Calculated properties

hydroxylated m-HfO2(-111) slab with 2.3 singly coordinated and 2.3 bridge-bonded OH groups per nm² of surface, Br atom (bonded to Br, and to Hf of the surface) of intact adsorbed Br2, θ = 0.76 nm⁻²
functional: r2SCAN+rVV10
Br-Br bond distance: 2.39 Å
Br–Hf(surf) bond length: 3.20 Å
height relative to the topmost heavy atom of the surface before adsorption: 1.1 Å